Calculated properties

At the r2SCAN molecular dynamics level, a recoiling Sb atom in AlSb [F-43m] (bonded to 4 Al, 144-atom cell at 0 K, kicked about 3° off [-1-1-1], 3° from pointing at a bonded neighbour, on a line that passes 0.1 Å from the Al atom 2.7 Å ahead) (remark: not checked against measurements; the damage lies in a narrow window, as a stronger kick left none) shows a threshold displacement energy for any permanent damage of 10.4 eV and a TDE for Frenkel pair production (PKA or any other atom) of 10.4 eV.
At the r2SCAN molecular dynamics level, a recoiling P atom in GaP [F-43m] (bonded to 4 Ga, 144-atom cell at 0 K, kicked along [-0.08 -1 -0.75], 33° from pointing at a bonded neighbour, on a line that passes 0.6 Å from the P atom 3.8 Å ahead) (remark: not checked against measurements) shows a threshold displacement energy for any permanent damage of 19.7 eV and a TDE for Frenkel pair production (PKA or any other atom) of 19.7 eV.